{"formula": "Hf2SiGeO8", "sg": "Immm", "xc": "DFT-PBEsol", "mean distance from Ge to its 6 nearest neighbours [Å]": 1.939}